Calculations on an unsupported (111) nanosheet comprising 5 cationic layers of m-HfO₂ (P21/c) (surface loading of 6 H₂O for every 49 Å² of each face) with LDA on r2SCAN+rVV10 geometries (remark: not checked against measurements) yield an energy relative to the bulk monoclinic (P21/c) phase and free H2O at 0 K of -385.1 meV per cation.

With LDA on r2SCAN+rVV10 geometries, we obtain for an unsupported (001) nanosheet comprising 6 cationic layers of m-ZrO₂ (P21/c) (surface loading of 2 H₂O for every 27 Å² of each face) (remark: not checked against measurements) an energy relative to the bulk monoclinic (P21/c) phase and free H2O at 0 K of -108.4 meV per cation.

Calculations on a free-standing (011) film of 8 cation layers cut from monoclinic (P21/c) Hf0.5Zr0.5O2 (Hf and Zr in alternate planes, with 4 H2O taken up on each face per 38 Å² cell) with one-shot HSE06 on r2SCAN+rVV10 orbitals and geometries (remark: not checked against measurements) yield an energy relative to the bulk monoclinic (P21/c) phase and free H2O at 0 K of -112.6 meV per cation.